When CH₃CH(CH₃)OH_ads on rhodium (111) is calculated with rev-vdW-DF2, the shortest bond from adsorbate O to surface Rh is 2.24 Å, the C-C bond length within the adsorbate is 1.51 Å and the C-O bond length within the adsorbate is 1.47 Å.